Calculated properties

According to rVV10, an ultrathin sheet of neodymium bromide in Cmcm (1 layer) has an average nearest-neighbor distance of 2.988 Å, a thickness d from the bottommost to the topmost atom of 4.361 Å, an a-axis lattice constant of 4.135 Å and a b lattice parameter of 9.188 Å. At the r²SCAN+D3(BJ) level, an ultrathin sheet of LaAt3 in Cmcm (2 layers) shows an average nearest-neighbor distance of 3.343 Å, a thickness d from the bottommost to the topmost atom of 12.37 Å and an average interlayer spacing of 7.334 Å.